Computed values

Task: estimate the ωB97X-D3(BJ) result for gaseous HfOCl (name: chlorooxohafnium).
Answer: ω_1 (harmonic, 3 modes in ascending order) 162 cm-1, ω_2 (harmonic, 3 modes in ascending order) 376 cm-1 and ω_3 (harmonic, 3 modes in ascending order) 975 cm-1

Q: What does PBEsol ΔSCF on r²SCAN+rVV10 geometries give for a C atom (in C4F3; bonded to F and 2 C, and to Ru of the surface) of reacted hexafluorobutadiene (split into 3 × F (on Al and Ru) and C4F3 (on Al and Ru)) on RuAl(110) (clean surface) (coverage 1.00 per nm²) (remark: its lab check passed, but had no case like this; other products may be lower)?
A: The E_B(C 1s) (E_F = 0, calibrated to one experimental line) is 286.44 eV.

Task: estimate the r²SCAN result for nitrogen atom in an interstitial hole at the Σ5 (310)[001] symmetric tilt coincidence-site-lattice boundary in CsCl-structure NiAl (one solute atom per 0.78 nm²) (remark: not checked against measurements; the host has moments that may be an artifact).
Answer: Rice-Wang ΔW_sep per solute, most favorable free-surface site on either side of the fracture (< 0 embrittling) -1.13 eV, change in ideal work of separation per area, solute in its most stable free-surface site on either side -0.23 J/m^2 and ΔE_seg,surf vs interstitial site in bulk NiAl, most stable site on either fracture surface, negative if bound -2.51 eV

Task: estimate the rev-vdW-DF2 result for CCHCHCHCHC* → 2 CHCHC* on Ru(101̄5) (remark: not checked against measurements).
Answer: reaction energy with each species adsorbed separately -0.13 eV